Calculated properties

* AlPO$_4$ in P2$_1$, no. 4: DFT (r2SCAN) (remark: signs depend on the cell's orientation) Pockels coefficient (r22) -0.04 pm/V, Pockels coefficient (r32) -0.02 pm/V
* 51R-SiC: DFT (r2SCAN) (remark: signs depend on the cell's orientation) Pockels coefficient (r33) -0.12 pm/V